GGA-PBE run on ordered In₀.₅Al₀.₅P₀.₅Sb₀.₅ (P3m1) finished: V/N = 28.2 Å³/atom
GGA-PBE run on Na2CaNI (P4/mmm), +3% uniaxial strain along [100], other dimensions held finished: average nearest-neighbor distance = 2.641 Å, minimum first-shell coordination distance d_min of I = 3.430 Å, largest I–ligand distance in the first coordination shell = 3.562 Å
GGA-PBEsol run on Ga₂NAs (R3m), [112̄0], [0001] shear strain component = +0.75% finished: electronic DOS in a window of about ±0.2 eV centered on the Fermi energy = 0.142 states/eV per atom, strain energy Es = 0.118 meV atom⁻¹, τ_shear = 0.299 GPa
GGA-PBEsol run on WTaTiSi₆ (P2), +3% [001] uniaxial strain finished: V/N = 14.1 Å³/atom